With r2SCAN meta-GGA, we obtain for Ba2ScHO3 (I4mm) an electron effective mass of 0.71 m_e.
With r2SCAN meta-GGA, we obtain for NiPt3Cu12 (P4/mmm, no. 123) an interband ε2 (0.5 eV) of 19, an interband ε2 (0.75 eV) of 27, an interband ε2 (1 eV) of 38, an interband ε2 (1.25 eV) of 30, an interband ε2 (1.5 eV) of 25 and an interband ε2 (2 eV) of 17.